DFT results

At the DFT-r2SCAN level, monoclinic CaZn3Ge2 (space group C2/m, no. 12) shows an imaginary part of the dielectric constant due to interband transitions at 3 eV of 25 and an imaginary part of the dielectric constant due to interband transitions at 5 eV of 6.9.
At the DFT-r2SCAN level, orthorhombic Ca7CrN6 (space group Pbcn, no. 60) shows a convex hull distance ΔE_hull of 36 meV per atom, a cohesive energy (E_coh) of 4.36 eV/atom and a D_calc of 3.18 g/cm3.
According to DFT-r2SCAN, CaRuSn4 (space group I4/mcm) has an imaginary part of the dielectric constant due to interband transitions at 3 eV of 20 and an imaginary part of the dielectric constant due to interband transitions at 5 eV of 9.0.
According to DFT-r2SCAN, triclinic BaAg(SeO4)2 (space group P-1, no. 2) has an average Ag Bader charge of 1.17 e, an average Ba Bader charge of 1.70 e, an average Se Bader charge of 2.91 e and an average O Bader charge of -1.09 e.
At the DFT-r2SCAN level, orthorhombic Ta3Mo (space group Cmmm, no. 65) shows a width of the hyperbolic region of 0.00 eV and an avg. Im ε_inter for λ from 800 to 2500 nm of 31.
According to DFT-r2SCAN, cubic La12Ru6In (space group Im-3, no. 204) has a real dielectric function ε1(633 nm) of -4.8 and an imaginary part of the dielectric constant at a wavelength of 633 nm of 25.
At the DFT-r2SCAN level, monoclinic MgPd3B (space group C2, no. 5) shows a ratio of absorption cross-section to particle volume for a small sphere suspended in water at wavelengths of 400 to 700 nm of 19 μm²/μm³ and a ratio of absorption cross-section to particle volume for a small sphere suspended in water at wavelengths of 700 to 1350 nm of 5.2 μm²/μm³.
According to r²SCAN+U, rhombohedral K6NpO6 (space group R-3, no. 148) has a convex hull distance ΔE_hull of 0.0 meV per atom and a D_calc of 3.86 g/cm3.